| Crystal | Symmetry | Method | Color coordinate L* | CIELAB a* | b* (CIELAB color) | C* |
|---|---|---|---|---|---|---|
| LaPdCuGa | #160 | r2SCAN | 75 | 8 | 5 | 9 |
| Pd6CuAg2 | #12 | r2SCAN | 83 | 1 | 4 | 4 |
| Ba2Au6GeSb | C2/m | r2SCAN | 80 | 1 | 4 | 5 |
| Fe5Al3 | #65 | r2SCAN | 77 | -4 | -1 | 4 |
| ZrAt2Cl | #63 | r²SCAN+rVV10 | 50 | 1 | -15 | 15 |
| Mg5InGa | #123 | r2SCAN | 89 | 3 | -2 | 4 |
| Ti3W2MoB4 | #38 | r2SCAN | 78 | -1 | 3 | 3 |
| Li4CoH6 | P4/mnc | r2SCAN | 35 | 44 | 7 | 44 |
| Zn4GaAl5 | #12 | r2SCAN | 97 | 0.00 | 0.00 | 0.00 |
| Sr2IrGa7 | P-4m2 | r2SCAN | 82 | -2 | 4 | 4 |
| ErAu2In | #225 | r2SCAN | 90 | -4 | 16 | 17 |
| Ti3RuIr2 | P4/mmm | r2SCAN | 79 | -1 | 0.00 | 2 |
| Mg2Rh5ZnSi2 | #127 | r2SCAN | 77 | -1 | 6 | 6 |
| ScMg5Pd6 | #10 | r2SCAN | 82 | 0.00 | 9 | 9 |
| Sc4Ir5Zn | #123 | r2SCAN | 77 | 4 | 15 | 15 |
| Ti2Ni3CuAl2 | #156 | r2SCAN | 79 | 0.00 | 2 | 2 |